First-principles data

compound & space group & case & functional & remark & result \\
\hline
YLaSiGeO7 & P1 & +1.2% biaxial strain in the (010) plane & DFT-PBE & doubtful & orientationally averaged effective hole mass (harmonic average) 2.415 mₑ \\
YSc$_{2}$Ga$_{3}$N$_{6}$ & C2, #5 & - & DFT-PBEsol & - & orientationally averaged effective hole mass (harmonic average) 0.422 mₑ \\
Ge2SbBiS5 & P3m1 & - & DFT-PBE & doubtful & orientationally averaged effective hole mass (harmonic average) 0.322 mₑ \\
Mo$_{4}$Se$_{3}$Te$_{5}$ & Pm, #6 & -1% biaxial strain in the (001) plane & PBE+D2 & - & orientationally averaged effective hole mass (harmonic average) 1.498 mₑ \\
HfWO$_{5}$ & I4mm, #107 & - & DFT-PBEsol & doubtful & orientationally averaged effective hole mass (harmonic average) 1.623 mₑ \\
WSSe & P$\bar{6}$m2, #187 & -3% biaxial strain in the (0001) plane & PBE+D3(BJ) & - & orientationally averaged effective hole mass (harmonic average) 0.662 mₑ; E(ε) − E(0) 29.63 meV/atom; direction-averaged in-plane stress σ$_{ip}$ (positive for tension) -8.970 GPa \\
rhombohedral Cd₄SSeTe₂ & R3m & biaxially strained by +4.5% in the (0001) plane & DFT-PBE & doubtful: the gap is so narrow that the bands may be inverted & orientationally averaged effective hole mass (harmonic average) 0.215 mₑ \\
Br2Cl3F3 & Cm & -2.4% uniaxial strain along [010] & DFT (LDA) & doubtful: it relaxed to a cell whose proportions differ from the given one's by over 8% & orientationally averaged effective hole mass (harmonic average) 2.461 mₑ; E(ε) − E(0) 0.979 meV/atom; uniaxial stress (+ tensile, − compressive) -0.684 GPa \\